{"formula": "the aqueous cleavage of the Si-Si bond of Si(OH)3-SiH3 (a cluster model of silicon) by HF", "case": "4 further explicit waters, etchant at 1 mol/L, associative path", "xc": "LC-ωPBE-D3(BJ)/SMD//B3LYP-D4", "remark": "this method missed its lab check", "ΔG‡ at 25 °C (maximum rise in G from the reactants or any prior minimum) [kJ/mol]": 86.3, "log10(k_Eyring/s⁻¹) per bond at 25 °C with 1 mol/L etchant": -2.3}
{"formula": "rupture of the Ta–O bond of TaO(OH)2-OTaO(OH)2 (a molecular model of Ta2O5) on attack by acetic acid in water", "case": "explicit solvation by 3 further H2O, 1 mol dm⁻³ etchant, mechanism in which the metal first coordinates the new ligand", "xc": "ωB97M-V/SMD//B3LYP-D4", "remark": "this method missed its lab check; the metal has fewer neighbors than in many solids, so may react far more easily than its film; the metal may hold too few waters; ωB97M-V's barriers on metals are below measured ones; forms with a further bridge, which can be much lower, were left out", "ΔG‡ at 25 °C (maximum rise in G from the reactants or any prior minimum) [kJ/mol]": 76.7, "log10(k_Eyring/s⁻¹) per bond at 25 °C with 1 mol/L etchant": -0.6}
{"formula": "aqueous Si-O scission with NH2O⁻ as the etching species (Si(OH)2F-OSiH3 cluster for SiO2)", "case": "associative pathway, 3 additional explicit waters, etchant concentration 1 mol/L", "xc": "r2SCAN-D4/SMD//B3LYP-D4", "remark": "this method missed its lab check", "ΔG‡ at 25 °C (maximum rise in G from the reactants or any prior minimum) [kJ/mol]": 62.8, "log10(k_Eyring/s⁻¹) per bond at 25 °C with 1 mol/L etchant": 1.8}
{"formula": "Si–N bond scission by aqueous HF/H3PO4 in the SiN_x model cluster Si(NH2)3-NHSiH3", "case": "associative mechanism, not the lowest pathway located, 3 additional explicit waters, preformed etchant complex at 1 mol/L", "xc": "PBE0-D3(BJ)/SMD//B3LYP-D4", "remark": "this method missed its lab check; the vibrations don't confirm a saddle; ωB97M-V's Si-N barriers are far below those from measured etch rates", "ΔG‡ at 25 °C (maximum rise in G from the reactants or any prior minimum) [kJ/mol]": 99.3}
{"formula": "Si–Si bond cleavage by water in the Si cluster model SiF3-SiH3 in the aqueous phase", "case": "model with 3 extra explicit waters, reacting associatively in pure water", "xc": "DLPNO-CCSD(T)/CBS//B3LYP-D4 plus ωB97M-V/SMD solvation", "remark": "this method missed its lab check", "ΔG‡ at 25 °C (maximum rise in G from the reactants or any prior minimum) [kJ/mol]": 115.0, "log10 of the per-bond transition state theory rate in s⁻¹ at 25 °C in pure H2O": -7.4}
{"formula": "aqueous Si-Si cleavage reaction between HF and the Si(SiH3)2(OH)-SiH3 cluster model of silicon", "case": "associative pathway, 4 additional explicit waters, etchant concentration 1 mol/L", "xc": "LC-ωPBE-D3(BJ)/SMD//B3LYP-D4", "remark": "this method missed its lab check", "ΔG‡ at 25 °C (maximum rise in G from the reactants or any prior minimum) [kJ/mol]": 109.8, "log10(k_Eyring/s⁻¹) per bond at 25 °C with 1 mol/L etchant": -6.4}
{"formula": "the aqueous cleavage of the Si-Si bond of SiH2(SiH3)-SiH3 (a cluster model of silicon) by water", "case": "3 further explicit waters, in pure water, direct path with no adduct", "xc": "ωB97M-V/SMD//B3LYP-D4", "remark": "this method missed its lab check", "ΔG‡ at 25 °C (maximum rise in G from the reactants or any prior minimum) [kJ/mol]": 130.7, "log10 of the per-bond transition state theory rate in s⁻¹ at 25 °C in pure H2O": -10.1}
{"formula": "aqueous cleavage of the Si-O bond of Si(OH)3-OH by HF with HCl", "case": "associative mechanism, not the lowest pathway located, 3 additional explicit waters, preformed etchant complex at 1 mol/L", "xc": "LC-ωPBE-D3(BJ)/SMD//B3LYP-D4", "remark": "this method missed its lab check", "ΔG‡ at 25 °C (maximum rise in G from the reactants or any prior minimum) [kJ/mol]": 67.2}
{"formula": "In(OH)2(H2O)-AsH2 + H2O2 reaction in water (In–As bond oxidation, cluster model of InAs)", "case": "pathway other than the lowest located, oxidation via two or more elementary steps, 3 additional waters treated explicitly, 1 molar etchant", "xc": "DLPNO-CCSD(T)/CBS//B3LYP-D4 plus ωB97M-V/SMD solvation", "remark": "this method missed its lab check; the metal has fewer neighbors than in many solids, so may react far more easily than its film; the metal may hold too few waters; ωB97M-V's barriers on metals are below measured ones", "ΔG‡ at 25 °C (maximum rise in G from the reactants or any prior minimum) [kJ/mol]": 100.7}
{"formula": "neutral hydrolysis of the SiH(OH)-Si backbond in water on an edge of the H-capped Si10 cage model of Si(100)", "case": "direct mechanism in pure water, no adduct, 3 extra explicit H2O", "xc": "r2SCAN-D4/SMD//B3LYP-D4", "remark": "this method missed its lab check", "ΔG‡ at 25 °C (maximum rise in G from the reactants or any prior minimum) [kJ/mol]": 71.0, "log10 of the per-bond transition state theory rate in s⁻¹ at 25 °C in pure H2O": 0.3}
{"formula": "HBr-induced splitting of Ga(OH)2(H2O)-OGa(OH)2(H2O) (Ga2O3 model cluster) at its Ga–O bond under aqueous conditions", "case": "pathway with the new ligand coordinating to the metal first, 3 additional explicit waters, preformed etchant complex at 1 mol/L", "xc": "ωB97M-V/C-PCM//B3LYP-D4", "remark": "this method missed its lab check; the metal has fewer neighbors than in many solids, so may react far more easily than its film; the metal may hold too few waters; ωB97M-V's barriers on metals are below measured ones; forms with a further bridge, which can be much lower, were left out", "ΔG‡ at 25 °C (maximum rise in G from the reactants or any prior minimum) [kJ/mol]": 29.5, "log10 k (Eyring, per bond, k in s⁻¹, 25 °C, 1 M preassociated etchant)": 7.6}
{"formula": "OH⁻-induced splitting of the Si–N bond of the water-solvated silicon nitride cluster Si(OH)3-NH2", "case": "4 additional explicit H₂O, etchant at 1 mol L⁻¹, alternative pathway (associative) rather than the lowest found", "xc": "LC-ωPBE-D3(BJ)/SMD//B3LYP-D4", "remark": "this method missed its lab check; ωB97M-V's Si-N barriers are far below those from measured etch rates", "ΔG‡ at 25 °C (maximum rise in G from the reactants or any prior minimum) [kJ/mol]": 52.6}
{"formula": "Ge–H bond rupture in aqueous medium with F⁻ as the etching species (SiGe represented by the cluster Ge(SiH3)(OH)2–H)", "case": "associative pathway, 3 additional explicit waters, etchant concentration 1 mol/L", "xc": "ωB97M-V/C-PCM//B3LYP-D4", "remark": "this method missed its lab check; ωB97M-V's barriers for Ge and SiGe are far above those from measured etch rates", "ΔG‡ at 25 °C (maximum rise in G from the reactants or any prior minimum) [kJ/mol]": 123.7, "log10(k_Eyring/s⁻¹) per bond at 25 °C with 1 mol/L etchant": -8.9}
{"formula": "Si–O scission (cluster: Si(CH3)(OH)2-OSiH3, model for: low-k OSG, etchant: aq. H2PO4⁻)", "case": "associative pathway, 3 additional explicit waters, etchant concentration 1 mol/L", "xc": "r2SCAN-D4/SMD//B3LYP-D4", "remark": "this method missed its lab check", "ΔG‡ at 25 °C (maximum rise in G from the reactants or any prior minimum) [kJ/mol]": 68.8, "log10(k_Eyring/s⁻¹) per bond at 25 °C with 1 mol/L etchant": 0.7}
{"formula": "aqueous cleavage of the Ge-Ge bond of GeH3-GeH3 (a cluster model of germanium) by HF2⁻", "case": "3 additional explicit water molecules, 1 M etchant, direct pathway without adduct formation", "xc": "ωB97M-V/C-PCM//B3LYP-D4", "remark": "this method missed its lab check; rough, as its top isn't a saddle; ωB97M-V's barriers for Ge and SiGe are far above those from measured etch rates", "ΔG‡ at 25 °C (maximum rise in G from the reactants or any prior minimum) [kJ/mol]": 146.7, "log10(k_Eyring/s⁻¹) per bond at 25 °C with 1 mol/L etchant": -12.9}
{"formula": "Si-N bond scission by aqueous HCl in Si(OH)3-NH2 (a model cluster for Si3N4)", "case": "alternative to the most favorable pathway found, direct with no intermediate adduct, 3 additional explicit H₂O, 1 M preformed etchant complex", "xc": "DLPNO-CCSD(T)/CBS//B3LYP-D4 plus ωB97M-V/SMD solvation", "remark": "this method missed its lab check; ωB97M-V's Si-N barriers are far below those from measured etch rates", "ΔG‡ at 25 °C (maximum rise in G from the reactants or any prior minimum) [kJ/mol]": 50.3}
{"formula": "the aqueous cleavage of the Si-O bond of Si(OH)2(O⁻)-OSiH3 (a cluster model of SiO2 in an alkali) by H3PO4", "case": "3 further explicit waters, etchant at 1 mol/L, an alternative to the lowest path found, associative path", "xc": "LC-ωPBE-D3(BJ)/SMD//B3LYP-D4", "remark": "this method missed its lab check", "ΔG‡ at 25 °C (maximum rise in G from the reactants or any prior minimum) [kJ/mol]": 65.8}
{"formula": "F⁻-mediated splitting of Si(OH)F2-OSiH3 (SiO2 model cluster) at its Si–O bond under aqueous conditions", "case": "1 further explicit water, etchant at 1 mol/L, associative path", "xc": "PBE0-D3(BJ)/SMD//B3LYP-D4", "remark": "this method missed its lab check; with so few waters the separated reactants lie too high, so the etchant seems too reactive", "ΔG‡ at 25 °C (maximum rise in G from the reactants or any prior minimum) [kJ/mol]": 73.6, "log10(k_Eyring/s⁻¹) per bond at 25 °C with 1 mol/L etchant": -0.1}
{"formula": "the aqueous cleavage of the As-O bond of As(OH)2-OAs(OH)2 (a cluster model of the native oxide of a III-V compound of As) by HF", "case": "3 further explicit waters, etchant at 1 mol/L, a second alternative to the lowest path found, associative path", "xc": "PBE0-D3(BJ)/SMD//B3LYP-D4", "remark": "this method missed its lab check", "ΔG‡ at 25 °C (maximum rise in G from the reactants or any prior minimum) [kJ/mol]": 71.9}
{"formula": "aqueous-phase silicon–oxygen bond cleavage by H3PO4 in hydrogen silsesquioxane modeled as the SiH2(OH)–OSiH3 cluster", "case": "associative pathway, 3 additional explicit waters, etchant concentration 1 mol/L", "xc": "PBE0-D3(BJ)/SMD//B3LYP-D4", "remark": "this method missed its lab check", "ΔG‡ at 25 °C (maximum rise in G from the reactants or any prior minimum) [kJ/mol]": 64.1, "log10(k_Eyring/s⁻¹) per bond at 25 °C with 1 mol/L etchant": 1.6}
{"formula": "aqueous GeH(GeH3)2–H + H2O reaction (Ge–H cleavage, germanium cluster model)", "case": "direct mechanism in pure water, no adduct, 6 extra explicit H2O", "xc": "ωB97M-V/C-PCM//B3LYP-D4", "remark": "this method missed its lab check; ωB97M-V's barriers for Ge and SiGe are far above those from measured etch rates", "ΔG‡ at 25 °C (maximum rise in G from the reactants or any prior minimum) [kJ/mol]": 208.4, "log10 of the per-bond transition state theory rate in s⁻¹ at 25 °C in pure H2O": -23.7}
{"formula": "OH⁻-induced splitting of the Si–N bond of the water-solvated silicon nitride cluster SiF3-NHSiH3", "case": "3 additional explicit H₂O, etchant at 1 mol L⁻¹, alternative pathway (associative) rather than the lowest found", "xc": "r2SCAN-D4/SMD//B3LYP-D4", "remark": "this method missed its lab check; ωB97M-V's Si-N barriers are far below those from measured etch rates", "ΔG‡ at 25 °C (maximum rise in G from the reactants or any prior minimum) [kJ/mol]": 53.1}
{"formula": "cleavage of the Ge–H bond in the GeH(SiH3)F–H cluster model of SiGe by OH⁻ in aqueous solution", "case": "associative pathway, 3 additional explicit waters, etchant concentration 1 mol/L", "xc": "ωB97M-V/SMD//B3LYP-D4", "remark": "this method missed its lab check; ωB97M-V's barriers for Ge and SiGe are far above those from measured etch rates", "ΔG‡ at 25 °C (maximum rise in G from the reactants or any prior minimum) [kJ/mol]": 98.7, "log10(k_Eyring/s⁻¹) per bond at 25 °C with 1 mol/L etchant": -4.5, "log10 of the bimolecular Eyring rate constant per bond (L mol⁻¹ s⁻¹, 25 °C, dilute limit)": -2.8}
{"formula": "attack by H2O2, with retention of its O–O bond, that ruptures the Zr–O bond of a Zr(OH)3-OZr(OH)3 cluster representing ZrO2 in aqueous medium", "case": "alternative path (not the lowest found) with the incoming ligand adding to the metal first, 3 extra explicit waters, 1 M etchant", "xc": "ωB97M-V/SMD//B3LYP-D4", "remark": "this method missed its lab check; the metal has fewer neighbors than in many solids, so may react far more easily than its film; the metal may hold too few waters; ωB97M-V's barriers on metals are below measured ones; forms with a further bridge, which can be much lower, were left out", "ΔG‡ at 25 °C (maximum rise in G from the reactants or any prior minimum) [kJ/mol]": 72.2}
{"formula": "HF-induced splitting of GeH(OH)2-SiH3 (SiGe model cluster) at its Ge–Si bond under aqueous conditions", "case": "associative pathway, 3 additional explicit waters, etchant concentration 1 mol/L", "xc": "ωB97M-V/SMD//B3LYP-D4", "remark": "this method missed its lab check; ωB97M-V's barriers for Ge and SiGe are far above those from measured etch rates", "ΔG‡ at 25 °C (maximum rise in G from the reactants or any prior minimum) [kJ/mol]": 157.0, "log10(k_Eyring/s⁻¹) per bond at 25 °C with 1 mol/L etchant": -14.7, "log10 of the bimolecular Eyring rate constant per bond (L mol⁻¹ s⁻¹, 25 °C, dilute limit)": -14.7}
{"formula": "Si-N bond scission by aqueous H3PO4 in Si(OH)2F-NHSiH3 (a model cluster for Si3N4)", "case": "associative pathway, 3 additional explicit waters, etchant concentration 1 mol/L", "xc": "PBE0-D3(BJ)/SMD//B3LYP-D4", "remark": "this method missed its lab check; ωB97M-V's Si-N barriers are far below those from measured etch rates", "ΔG‡ at 25 °C (maximum rise in G from the reactants or any prior minimum) [kJ/mol]": 30.2, "log10(k_Eyring/s⁻¹) per bond at 25 °C with 1 mol/L etchant": 7.5}
{"formula": "aqueous cleavage of the Sn-O bond of Sn(OH)3-OGa(OH)2(H2O) (a cluster model of an oxide of In, Ga, Zn or Sn, such as IGZO or ITO) by F⁻", "case": "explicit solvation by 3 further H2O, 1 mol dm⁻³ etchant, mechanism in which the metal first coordinates the new ligand", "xc": "PBE0-D3(BJ)/SMD//B3LYP-D4", "remark": "this method missed its lab check; the metal has fewer neighbors than in many solids, so may react far more easily than its film; the metal may hold too few waters; ωB97M-V's barriers on metals are below measured ones; forms with a further bridge, which can be much lower, were left out", "ΔG‡ at 25 °C (maximum rise in G from the reactants or any prior minimum) [kJ/mol]": 43.2, "log10(k_Eyring/s⁻¹) per bond at 25 °C with 1 mol/L etchant": 5.2}
{"formula": "aqueous cleavage of the Si-Sb bond of SiH2(OH)-SbH2 (a cluster model of antimony-doped silicon) by OH⁻", "case": "associative pathway, 3 additional explicit waters, etchant concentration 1 mol/L", "xc": "DLPNO-CCSD(T)/CBS//B3LYP-D4 plus ωB97M-V/SMD solvation", "remark": "this method missed its lab check", "ΔG‡ at 25 °C (maximum rise in G from the reactants or any prior minimum) [kJ/mol]": 61.0, "log10(k_Eyring/s⁻¹) per bond at 25 °C with 1 mol/L etchant": 2.1}
{"formula": "OH⁻-induced splitting of the Si–N bond of the water-solvated silicon nitride cluster Si(OH)2F-NHSiH3", "case": "associative pathway, 3 additional explicit waters, etchant concentration 1 mol/L", "xc": "PBE0-D3(BJ)/SMD//B3LYP-D4", "remark": "this method missed its lab check; ωB97M-V's Si-N barriers are far below those from measured etch rates", "ΔG‡ at 25 °C (maximum rise in G from the reactants or any prior minimum) [kJ/mol]": 54.8, "log10(k_Eyring/s⁻¹) per bond at 25 °C with 1 mol/L etchant": 3.2}
{"formula": "Si–N bond cleavage by F⁻ in the silicon nitride cluster model Si(OH)3-NH2 in aqueous solution", "case": "associative pathway, 3 additional explicit waters, etchant concentration 1 mol/L", "xc": "ωB97M-V/C-PCM//B3LYP-D4", "remark": "this method missed its lab check; ωB97M-V's Si-N barriers are far below those from measured etch rates", "ΔG‡ at 25 °C (maximum rise in G from the reactants or any prior minimum) [kJ/mol]": 40.8, "log10(k_Eyring/s⁻¹) per bond at 25 °C with 1 mol/L etchant": 5.6}
{"formula": "F⁻-mediated splitting of Sn(OH)3-OSn(OH)3 (SnO2 model cluster) at its Sn–O bond under aqueous conditions", "case": "explicit solvation by 4 further H2O, 1 mol dm⁻³ etchant, mechanism in which the metal first coordinates the new ligand", "xc": "ωB97M-V/SMD//B3LYP-D4", "remark": "this method missed its lab check; the metal has fewer neighbors than in many solids, so may react far more easily than its film; the metal may hold too few waters; ωB97M-V's barriers on metals are below measured ones; forms with a further bridge, which can be much lower, were left out", "ΔG‡ at 25 °C (maximum rise in G from the reactants or any prior minimum) [kJ/mol]": 48.8, "log10(k_Eyring/s⁻¹) per bond at 25 °C with 1 mol/L etchant": 4.2}
{"formula": "the aqueous cleavage of the Si-H bond of Si(SiH3)(PH2)(OH)-H (a cluster model of silicon with phosphorus) by OH⁻", "case": "3 further explicit waters, etchant at 1 mol/L, an alternative to the lowest path found, associative path", "xc": "r2SCAN-D4/SMD//B3LYP-D4", "remark": "this method missed its lab check", "ΔG‡ at 25 °C (maximum rise in G from the reactants or any prior minimum) [kJ/mol]": 55.3}